compound	space group	case	experiment	theory	theoretical electronic band gap [eV]
LaTh4Ni2	Cmmm	no spin	-	DFT (r2SCAN)	0.0
As1 Ba3 N1	Pnma	-	-	hybrid DFT (HSE06)	1.1
bismuth oxysulfide (Bi2O2S)	Pnnm	-	-	hybrid DFT (HSE06)	1.6
In2Se3	C2/m	start: r²SCAN	In2Se3 (α): band gap = 1.2 eV	GW (G₀W₀@r²SCAN)	1.5
H1 Hf2 Ir3 Zr3	Cmcm	-	-	DFT (r2SCAN)	0.0
As1 Re1 Se1	Pmn2_1	-	-	r²SCAN+rVV10	0.0
CeSnN	P4/nmm	-	-	DFT (r2SCAN)	0.0
Ac1 K1 Se4 Si1	P2_1	-	-	r²SCAN+rVV10	2.6